We ran r²SCAN on BaCaCoNaN (Imma, orthorhombic) and found that its ρ is 4.082 g/cm^3, its average nearest-neighbor distance is 2.496 Å, its unit-cell parameter a is 7.161 Å, its b-axis lattice constant is 7.720 Å, its c is 8.045 Å and its average distance from Ba to its 2 nearest neighbors is 2.875 Å.

We ran PET-OMat-S (machine-learned potential) on MgSc5Cu3Ni3 (Imm2, orthorhombic) and found that its Voigt–Reuss–Hill shear modulus is 39.12 GPa, its Hill Young's modulus E_H is 103.0 GPa, its ω_max(Γ) of the simulation cell is 264.7 1/cm, its excess enthalpy over a mechanical mixture of Immm MgSc5Cu6 and Immm MgSc5Ni6 is -5.874 meV per atom, its Poisson's ratio (Hill) is 0.317 and its v_L (polycrystal) is 5.270 km s⁻¹.

When Al3GaTeSeS2 (Pm, monoclinic) is calculated with r²SCAN, the E_f is -0.72 eV per atom.

When the Fe_{Te} defect in TeO2 (C2/c, monoclinic) (1 in 8) is calculated with rVV10, the energy of substitution is 0.54 eV.

We ran LDA on Ti3Pt2NiGe3 (P3m1) (remark: doubtful: it includes the strain energy of another functional's geometry) and found that its E_f is -0.82 eV per atom.

When the La2Ni2Ag (101) surface (P4/mbm, tetragonal) (8.5 Å film) is calculated with GGA-PBEsol, the calculated electronic band gap is 0.00 eV.

When Ba2AuN (R3m, rhombohedral) is calculated with BEEF-vdW, the hole effective mass (harmonic mean over directions) is 1.222 m0.

We ran r²SCAN on a slab model of the (100) surface of Au4Ag5In (about 7 Å thick (on the ordered crystal's own axes), with Cu for the outermost Ag) and found that its calculated electronic band gap is 0.00 eV.

We ran PBEsol+DMFT on K3Mn2O8 (R-3m, rhombohedral) and found that its max. long-lived d moment (PM state) is 0.504 μ_B and its instantaneous d-shell moment (maximum over sites) is 1.808 μ_B.

We ran vdW-DF3-opt1 on the Mg2Rh (001) surface (Cmcm, orthorhombic) (13.4 Å film) and found that its E_vac − E_F is 3.64 eV.

We ran LDA on the CoPt3 (110) surface (P4/mmm, tetragonal) (5.8 Å film) (remark: doubtful: it includes the strain energy of another functional's geometry) and found that its surface energy σ is 2.86 J m⁻².

When the Cd4HgSeTe4 (010) surface (Cm, monoclinic) (9.1 Å film) is calculated with r²SCAN, the valence band maximum below the vacuum level is 5.52 eV.

When Pd8ON15 (P1, triclinic) (far pair) is calculated with r2SCAN+rVV10 (remark: doubtful), the E_int of the pair (< 0 for attraction) is -0.049 eV.

We ran r2SCAN+SOC on the ScHfZn2 (110) surface (Fm-3m, cubic) (9.3 Å film) and found that its DOS near E_F (about ±0.2 eV) is 0.894 states/eV per atom.

When the Ti4Ru5Sn (101) surface (P4/mmm, tetragonal) (9.0 Å film) is calculated with HSE, the DOS near E_F (about ±0.2 eV) is 0.281 states/eV per atom.

We ran r²SCAN on a neutral Zn-on-Y antisite in YPt2Zn (P4/mmm) (32-atom cell, from the pure elements) and found that its formation enthalpy is 2.20 eV.